formula  symmetry  system  functional  lattice constant a [Å]  lattice constant b [Å]  lattice constant c [Å]  density [g/cm³]  mean distance to the nearest neighbour [Å]  shortest distance from Pb to its first shell of neighbours [Å]
Cs₂PbSnI₆  Pmc2₁  (001) in-plane biaxial strain of +1.5%  DFT (LDA)  4.723  17.49  9.989  5.444  3.237  3.057